Within PBEsol, the band of the C-C stretch of CH3 bonded to C (mixed with the N-C stretch of CH3 bonded to N; the higher in wavenumber of 2 such; 2 modes per cell) at the reacting site after the step N-H* + Hf(NEtMe)4 → N-Hf(NEtMe)3* + HNEtMe on α-cristobalite SiO2(101) with 4.9 NH2 per nm² (1.6 nm² cell) (remark: not checked against measurements; one of several forms of this termination; the product may have lower forms) is found to have a surface-normal component of the infrared intensity per cell of 36 km/mol.